Simulation summary

r2SCAN meta-GGA predicts that Li3PtH3 in No. 123 has a bulk resistivity at room temperature of 8.7 μΩ·cm.
r2SCAN meta-GGA gives Ni2Sc2Se3 in Imm2 a formation energy of -1.19 eV/atom.